According to rev-vdW-DF2, an atomically thin sheet of BiSbSe3 has a theoretical band-gap energy of 0.71 eV.
At the DFT (PBE) level, Ba2AgSb [No. 225] ((110)-plane biaxial strain: -1%) shows a theoretical band-gap energy of 0.22 eV.
At the DFT (PBEsol) level, Li4ReO4 [I4/m] shows an E_form of -1.79 eV/atom.
At the vdW-DF-cx level, ZnSnO2 [No. 99] (at a pressure of 3 GPa) shows a volume per atom of 14.9 Å^3/atom.
At the MACE-MPA-0 (machine-learned potential) level, ZrNiSi2 [P4/mmm] (remark: without LO-TO splitting) shows a highest optical phonon frequency at Γ of 309 1/cm.
At the PET-OMat-S (machine-learned potential) level, an atomically thin sheet of titanium tribromide (uniaxial Δa/a_0 = +0.75%, with a the shortest lattice vector) shows an E_strain of -0.896 meV atom⁻¹ and an in-plane uniaxial stress (+ tensile, − compressive) of -0.034 N/m.
At the MACE-MPA-0 (machine-learned potential) level, In3AuSn [No. 8] (uniaxial [010] strain of -1%) (remark: doubtful: it relaxed to a cell whose proportions differ from the given one's by over 8%) shows a volume per atom of 25.7 Å^3/atom.
According to DFT-LDA, Ta2MoOs [No. 225] has a volume per atom of 15.7 Å^3/atom.
In the lab, unstrained SiC (α, P63mc) shows an electron mass of 0.6 m_e (averaged effective mass). At the DFT (PBE) level, 19H-silicon carbide (biaxially strained by +2.4% in the (0001) plane, cell otherwise fixed) shows a m_e* of 0.40 m₀.
At the DFT-LDA level, Sc3InAl2N6 [Cm] shows a m_e* of 0.47 m₀.
According to PBEsol+D3, MgO [Fm-3m] (+3% uniaxial strain along [111]) has a hole eff. mass (directional harmonic avg.) of 0.842 m₀.
According to DFT (PBEsol), HfZr2N3 [No. 8] (uniaxial [001] strain of +2.4%) has a theoretical band-gap energy of 0.00 eV.